Calculated properties

non-crystalline In–Ga–Zn oxide with [In]:[Ga]:[Zn] = 5:1:6, O atom (neighbours Ga at 1.86 Å (which has 4 O), In at 2.13 Å (4 O), In at 2.19 Å (5 O); 1.49 Å from the defect) at an O vacancy (charge +2; the missing O was bonded to 2 In and 1 Ga; nearest metals Ga at 1.8 Å, In at 2.4 Å, In at 2.6 Å, Zn at 3.2 Å and In at 3.5 Å)
functional: DFT (r2SCAN)
remark: such values missed their lab check; a learned potential made the glass
¹⁷O quadrupolar coupling constant C_Q: 5.88 MHz
electric-field-gradient (EFG) asymmetry η: 0.30

LiF(100), reaction Li* + F* + Hacnac(g) → Li vacancy + Li(acnac)(g) + HF(g) (acnac = 4-iminopent-2-en-2-olate) at a top Li atom (originally bonded to 5 F), 1.18 nm² cell
functional: HSE06-D3(BJ)//r2SCAN+rVV10
remark: r2SCAN+rVV10 missed its lab check on which materials etch
total reaction energy per atom removed: 3.87 eV

F-terminated bixbyite Y2O3(111) (3.1 F nm⁻²), ligand transfer F* + SiHCl(CH3)2 → Cl* + SiHF(CH3)2, which hands Cl to a top Y atom (originally bonded to 3 O and 3 F), surface unit cell of 1.94 nm²
functional: RPBE//r2SCAN+rVV10
remark: not checked against measurements
ΔE_rxn (separated reactants → separated products): -0.15 eV
reaction energy from the separated reactants to the adsorbed products, before desorption: -0.12 eV
desorption energy of the product molecule: -0.03 eV

Si2N2O in Cmc21, Al on Si's site next to O on N's site, charge +1, spin 1/2, about C1 symmetry, nucleus: Si with 1 O at 1.61 Å and 3 N at 1.70 to 1.78 Å, 1.78 Å from the atom with the most spin
functional: PBEsol on HSE06 geometries
remark: the isotropic part lacks core polarization
²⁹Si Fermi contact term: 14.6 MHz
²⁹Si anisotropic HFCC A_aniso (A∥ = A_iso + 2A_aniso): 0.10 MHz